1. RbGaCr2O8 (C2/m), (001) surface, ending in half a plane of Rb over O, from the bulk band edges: r²SCAN ionization potential 5.60 eV
2. cubic Sm3RbF10 (Fm-3m, #225), (111) face, terminated by 3 F over 3 F and RbSm3, from the bulk band edges: HSE (remark: 4f levels left out) ionization potential 9.81 eV
3. γ-Y2Si2O7 (P21/c), (011) surface, ending in YO over O, from the bulk band edges: HSE ionization potential 7.05 eV
4. glaserite-type Cs1.5Na0.5MoO4, (0001) face, terminated by half a plane of Na over Cs, from the bulk band edges: HSE ionization potential 6.03 eV
5. orthorhombic CaBa2F6 (Immm, #71), (001) face, terminated by half a plane of CaF2 over 2 F, from the bulk band edges: HSE ionization potential 8.50 eV
6. CaCoN (P42/mmc), (100) surface, ending in Ca2N over Co2N, from the bulk band edges: HSE ionization potential 3.49 eV
7. tetragonal CuYOTe (P4/nmm, #129), (001) face, terminated by half a plane of Cu over Te, from the bulk band edges: r²SCAN ionization potential 4.78 eV
8. SrRh2F11 (I4/mcm), (110) surface, ending in F (out of Rh2F4) over RhF4, from the bulk band edges: r²SCAN ionization potential 7.45 eV
9. tetragonal AgSrSeF (P4/nmm, #129), (102) face, terminated by AgF over Se, from the bulk band edges: r²SCAN ionization potential 4.57 eV
10. orthorhombic ordered Mg0.25Zn0.75O (Pmn21, #31), (110) face, terminated by ZnO over ZnO, ZnO and MgO, from the bulk band edges: HSE ionization potential 7.27 eV
11. orthorhombic barium plutonate, (010) face, terminated by BaO over O, from the bulk band edges: HSE ionization potential 3.37 eV
12. K2U3O8(IO3)4 (P-1), (011) surface, ending in K over O, from the bulk band edges: HSE ionization potential 6.36 eV